Calculated properties

According to PET-OMAD-S (machine-learned potential), Hf incorporated on the vanadium sublattice in CoSiV (space group #119) (at a (001) biaxial strain of -1% (ordered structure's axes), site fraction 1/8) has a substitution energy of 0.15 eV.

According to DFT (PBEsol), a slab cut parallel to the (10-10) plane of MgO (slab thickness of about 14 Å) has a valence band maximum below the vacuum level of 5.46 eV.

At the revPBE level, MgZn4O5 (space group R3m) shows a bulk modulus B$_0$ of 119 GPa.

According to DFT (LDA), a freestanding sheet of Se$_2$SnZn (space group #160) (3-layer-thick film) (remark: doubtful) has an electron work function of 6.22 eV.

According to DFT (LDA), the (100) surface of monoclinic GaAlO3 (space group C2/m) (5.8 Å film) has a CBM depth below vacuum of 4.12 eV.

At the DFT (PBE) level, a (11-20)-oriented Ga$_2$La surface (space group #191) (film thickness 10.7 Å) shows a density of states N(E) averaged over approximately E$_F$ ± 0.2 eV of 0.877 states/eV per atom.

According to SevenNet-0 (machine-learned potential), Sc incorporated on the Hf sublattice in Hf$_3$InN$_4$ (space group #221) (on 1 of 24 sublattice sites) has a substitution energy of -0.90 eV.

At the AM05 level, α-Cr (remark: doubtful) shows a density of states N(E) averaged over approximately E$_F$ ± 0.4 eV of 0.760 states/eV per atom, an intraband plasma frequency ω$_p$ (isotropic average) of 7.024 eV and a directionally averaged resistivity–mean free path product of 6.014 10⁻¹⁶ Ω m².